Simulation summary

## orthorhombic CaIrSi [No. 62]
DFT (r2SCAN) results
net magnetization: 0.0 μ_B/atom

## orthorhombic CsBa3GeCl3 [No. 47]
HSEsol results
net magnetization: 0.0 μ_B/atom